## InO(OH) in Pmn21
HSE06+D3 results
magnetization M: 0.00 μB/atom

## BaMg₂O₃ in Cmc2₁, temperature: 300
Boltzmann equation in r²SCAN results
mean phonon thermal conductivity at 300 K calculated with the r2SCAN functional: 5.56 W m-1 K-1
minimum over directions of the lattice thermal conductivity κ_l at 300 K from r2SCAN Boltzmann transport: 5.16 W m-1 K-1
max-to-min anisotropy ratio of the phonon thermal conductivity at 300 K from r²SCAN BTE calculations: 1.23
mean phonon Γ/ω at 300 K (r2SCAN BTE): 2.03 %
wave-like tunneling fraction of the lattice thermal conductivity at 300 K from the Boltzmann transport equation with r2SCAN: 8.12 %

## TaRuSi in Ima2
r2SCAN results
mass density: 11.82 g cm⁻³
energy relative to the most stable decomposition products: 28 meV atom⁻¹
E_coh per atom: 6.99 eV per atom
density of states at the Fermi energy: 0.58 per eV per atom

## MgO in Fm-3m
a photodiode's simulation (drift-diffusion, with HSE06's gap and AMSET on r²SCAN's bands) results
product of 3 dB bandwidth and QE: 0.00 GHz
QE at 355 nm: 0.00 %